Calculated properties

Q: What does optB88-vdW give for a Zr_Hf center in Mg2Hf2Pt3 (space group #166) (1 in 8) (remark: doubtful: it includes the strain energy of another functional's geometry)?
A: The substitution energy is 0.26 eV.

Task: estimate the r²SCAN result for N substituting for P (next to 2 Ga and 2 In) in InGaPAs (space group Pmm2) (1 in 8).
Answer: substitution energy 1.39 eV

Task: estimate the LDA result for Br substituting for Te (site 3 of 3) in Sc5GeTe5 (space group P-1) (1 in 15) (remark: doubtful: it includes the strain energy of another functional's geometry).
Answer: substitution energy -0.57 eV

Q: What does HSE give for Mn substituting for Ta (next to 3 Nb and 5 W) in Ta3NbW8 (space group P3m1) (1 in 12)?
A: The substitution energy is 2.10 eV.

Q: What does r2SCAN+D3(BJ) give for Cu substituting for Hg in Ag2HgGeSe2Te2 (space group C2) (1 in 4) (remark: doubtful: it includes the strain energy of another functional's geometry)?
A: The substitution energy is 0.52 eV.

Q: What does PET-OMAD-S (machine-learned potential) give for a Mo_Nb center in NbRu3Si2 (space group #123) (1 in 4)?
A: The substitution energy is 0.41 eV.

Q: What does GGA-PBEsol give for a Pb_Tl center in KTlTe5 (space group #8) (1 in 4)?
A: The substitution energy is -0.08 eV.

Q: What does HSE give for a Pd_Ni center in Zr2NiGe2 (space group #12) (1 in 6)?
A: The substitution energy is -0.14 eV.

Q: What does HSE give for a Ti_Sc center in ScHfIr2 (space group #123) (1 in 8)?
A: The substitution energy is 0.92 eV.

Q: What does GGA-PBEsol give for a S_Te center (site 1 of 2) in Y8BTe4Se3 (space group #166) (1 in 8)?
A: The substitution energy is -0.14 eV.

Q: What does PET-MAD-S 1.6 (machine-learned potential) give for a Lu_Sc center in Sc2ZnAl3 (space group #166) (1 in 8)?
A: The substitution energy is 0.17 eV.

Q: What does MS1 give for a Si_Se center in kawazulite (Bi2Te2Se) (1 in 7) (remark: doubtful: it includes the strain energy of another functional's geometry)?
A: The substitution energy is 3.15 eV.

Task: estimate the GGA-PBEsol result for Li substituting for Si in Ta2Si (space group I4/mcm) (1 in 8).
Answer: substitution energy 2.77 eV

Q: What does GGA-PBEsol give for Ge substituting for Sb in ZrRuSb (space group F-43m) (1 in 8)?
A: The substitution energy is 0.86 eV.

Q: What does LDA give for Au substituting for Cu (site 2 of 2) in MgCu2Zn10 (space group P-1) (1 in 4) (remark: doubtful: it includes the strain energy of another functional's geometry)?
A: The substitution energy is 0.05 eV.

Q: What does r²SCAN give for a Pt_Ni center in ZrNiB4 (space group #65) (1 in 4)?
A: The substitution energy is 1.03 eV.